First-principles data

1. β-Ga2O3 (C2/m), N–H complex (N_O–H_i), charge 0, on the O site with 3 Ga at 1.84 to 1.94 Å, atom: O with 3 Ga at 1.86 to 1.98 Å, 1.7 Å from the defect: HSE06 ΔSCF on r2SCAN geometries (remark: such values missed their lab check) O 1s BE shift referenced to the same crystallographic site in the pristine host 0.21 eV, ΔEB(O 1s) relative to the perfect-crystal O site average 0.34 eV
2. a-Al2O3/a-InGaZn4O7 stack, mean line of the regular O atoms inside the amorphous Al2O3 in a stack: HSE06 ΔSCF (remark: one small model of the interface; includes this model's interface dipole) ΔBE(O 1s) vs. the amorphous InGaZn4O7 interior mean 0.48 eV
3. hydroxylated α-cristobalite SiO2(101) (single silanols, 4.9 OH/nm²), O atom (in C9H24HfN3O3; bonded to O and C; accepting 2 H bonds from O) of the adsorbed product of the step O-Hf(NEtMe)3* + O3 → O-Hf(NEtMe)2(NMeCHMe-OOOH)* (earlier: Hf(NEtMe)4 binds at O-H and loses NEtMe as HNEtMe), coverage 0.61 per nm²: HSE06 ΔSCF on r2SCAN+rVV10 geometries (remark: not checked against measurements; the product may have lower forms; less sure, as electrons probably drifted into a level that the hole pulls down) O 1s XPS chemical shift referenced to the O-bonded O atom of gas-phase O3 -3.24 eV
4. non-crystalline In-Ga oxide of metal composition In:Ga = 3:1, hydroxyl's O at interstitial H (charge -1; with two electrons trapped on metals): HSE06 ΔSCF on r2SCAN geometries (remark: a learned potential made the glass; without the cell's charged background, about 0.2 eV higher per unit of positive charge; most sites may ionize in a larger cell; some sites aren't minima in HSE06; some sites include a lasting rearrangement of the glass; most sites are probably less stable than at charge +1) O 1s BE shift vs. the defect-free film's O mean (average of 15 sites) 1.02 eV, lowest of 15 site-resolved oxygen 1s binding-energy shifts, with the oxygen mean in the defect-free film taken as zero 0.35 eV, XPS binding-energy shift of O 1s from the oxygen average in the defect-free film (highest value among 15 sites) 1.98 eV, O 1s ⟨ΔEb⟩ over the 6 sites with bonds to 2 In (zero at the mean O binding energy of the film without defects) 0.76 eV, O 1s ⟨ΔEb⟩ over the 5 sites with bonds to 3 In (zero at the mean O binding energy of the film without defects) 1.05 eV
5. a-InGaZnO4, hydroxyl's O at interstitial H (charge +1): HSE06 ΔSCF on r2SCAN geometries (remark: a learned potential made the glass; without the cell's charged background, about 0.2 eV higher per unit of positive charge; some sites aren't minima in HSE06; some sites include a lasting rearrangement of the glass) O 1s BE shift vs. the defect-free film's O mean (average of 61 sites) 1.45 eV, lowest of 61 site-resolved oxygen 1s binding-energy shifts, with the oxygen mean in the defect-free film taken as zero 0.58 eV, XPS binding-energy shift of O 1s from the oxygen average in the defect-free film (highest value among 61 sites) 2.41 eV, O 1s core-level shift (CLS) from the mean O 1s binding energy of the defect-free film, averaged over the 4 sites with 1 Ga and 1 Zn nearest neighbours 1.45 eV, O 1s core-level shift (CLS) from the mean O 1s binding energy of the defect-free film, averaged over the 7 sites with 1 Ga and 2 Zn nearest neighbours 1.52 eV, O 1s core-level shift (CLS) from the mean O 1s binding energy of the defect-free film, averaged over the 6 sites with 2 In and 1 Ga nearest neighbours 1.75 eV
6. non-crystalline Ga-Zn oxide of metal composition Ga:Zn = 1:1, O atom (neighbours Ga at 1.88 Å (which has 4 O), Ga at 1.91 Å (4 O), Zn at 2.13 Å (4 O), Zn at 2.28 Å (4 O); 2.75 Å from the defect) at interstitial H (charge -1; as H on metal; nearest metals Zn at 1.6 Å, Ga at 2.6 Å, Zn at 2.6 Å, Zn at 3.0 Å and Ga at 3.1 Å): HSE06 ΔSCF on r2SCAN geometries (remark: not checked against measurements; a learned potential made the glass; usually not the lowest form at this charge; without the cell's charged background, about 0.2 eV higher per unit of positive charge) oxygen 1s core-level binding energy minus its mean value in the film without defects -0.15 eV
7. hydroxyl-covered monoclinic ZrO2(-111) with a bridging OH density of 4.5 × 10¹⁴ cm⁻², O atom (in Cl2HHfO; bonded to H and Hf, and to Zr of the surface) of the adsorbed product of the step O-HfCl3* + H2O → O-HfCl2(OH)* + HCl (earlier: HfCl4 binds at O-H and loses Cl as HCl), coverage 0.75 per nm²: r2SCAN ΔSCF on r2SCAN+rVV10 geometries (remark: not checked against measurements; the product may have lower forms) shift in O 1s core ionisation energy relative to oxygen attached to 2 H in H2O gas -3.95 eV, O 1s binding-energy shift excluding final-state relaxation, relative to O coordinated to 2 H in gaseous H2O -0.56 eV, electronic relaxation part of the oxygen 1s XPS shift, referenced to O attached to 2 H in H2O vapour -3.39 eV
8. amorphous In-Ga-Zn oxide (In:Ga:Zn = 1:2:1), O atom (of a hydroxyl; neighbours Ga at 1.87 Å (which has 4 O), In at 2.13 Å (5 O); H at 1.001 Å; 1.0 Å from the defect) at interstitial H (charge +1; as a hydroxyl; nearest metals In at 2.5 Å, Ga at 2.5 Å, In at 2.6 Å, Ga at 3.0 Å and Ga at 3.0 Å): r2SCAN ΔSCF (remark: a learned potential made the glass; includes a lasting rearrangement of the glass; without the cell's charged background, about 0.2 eV higher per unit of positive charge) oxygen 1s core-level binding energy minus its mean value in the film without defects 1.27 eV